ordered Mg₀.₂₅Cd₀.₇₅Se [No. 215], positive charge carriers (holes)
functional: HSE06+SOC
highest power factor over relaxation time (300 K): 7.7 ×10¹⁰ W/(m K² s)
highest power factor over relaxation time (600 K): 26 ×10¹⁰ W/(m K² s)
highest power factor over relaxation time (900 K): 51 ×10¹⁰ W/(m K² s)

yttrium sulfate [No. 167], n-type carriers
functional: r2SCAN+SOC
remark: The electrons are so heavy that they may hop rather than move in bands, which the calculation assumes
highest power factor over relaxation time (300 K): 6.2 ×10¹⁰ W/(m K² s)
highest power factor over relaxation time (600 K): 9.0 ×10¹⁰ W/(m K² s)
highest power factor over relaxation time (900 K): 11 ×10¹⁰ W/(m K² s)

Sr₂ScTaS₆ [No. 14], positive charge carriers (holes)
functional: r2SCAN+SOC
remark: The undoped crystal's own electrons and holes change the coefficient by 10 μV/K or more up to 10¹⁸ per cm³ at 900 K, and the second set's often at heavier doping and lower temperature too. Those values hang on the gap, and on giving electrons and holes the same relaxation time. r2SCAN usually makes a gap too narrow. HSE06 gives these bands a gap of 1.62 eV
highest power factor over relaxation time (300 K): 5.4 ×10¹⁰ W/(m K² s)
highest power factor over relaxation time (600 K): 15 ×10¹⁰ W/(m K² s)
highest power factor over relaxation time (900 K): 25 ×10¹⁰ W/(m K² s)

SbAsSe₃ [No. 11], n-type carriers
functional: HSE06+SOC
highest power factor over relaxation time (with a coefficient of at least 100 microvolt per K, 300 K): 3.4 ×10¹⁰ W/(m K² s)